crystal; system; theory; zero-point energy correction to the activation energy from the adsorbed state [eV]; change in the transition-state energy on including ZPE, versus separated reactants [eV]; change in the pre-reaction adsorption energy on including ZPE [eV]
alpha-cristobalite SiO₂ (101) surface, single silanol coverage 4.9 /nm²; "reaction O-Hf(C5H5)(NMe2)2* + iPrOH → O-Hf(C5H5)(NMe2)(OiPr)* + HNMe2 (co-reactant's ligand exchange; following O-H* + HfCp(NMe2)3 → O-Hf(C5H5)(NMe2)2* + HNMe2; the grafted Hf is bonded to one O of the surface), 1.63 nm² cell"; r2SCAN+rVV10; -0.11; -0.08; 0.03
clean Si(001)-2×1; reaction SiH2Cl2(g) → SiHCl2* + H* (dissociative adsorption) at neighbouring atoms of two dimers in one row (bare Ge and bare Ge), 2.36 nm² cell; r2SCAN+rVV10; -0.06; -0.05; 0.01